DFT-HSE06 run on K4CuBr5 [R3m] finished: calculated smallest direct gap = 3.007 eV
HSE06+D3(BJ) run on niobium pentaiodide [P-1], external pressure of 8 GPa finished: calculated smallest direct gap = 0.741 eV, orientationally averaged effective hole mass (harmonic average) = 0.306 m0
DFT-HSE06 run on stannite copper zinc silicon sulfide [I-42m] finished: calculated smallest direct gap = 2.560 eV; vs experimental value: Cu2ZnSiS4 (wurtz-stannite, Pmn21): smallest direct gap = 3.32 eV (300 K)
QSGW run on RuGa2 [Fddd] finished: calculated smallest direct gap = 1.566 eV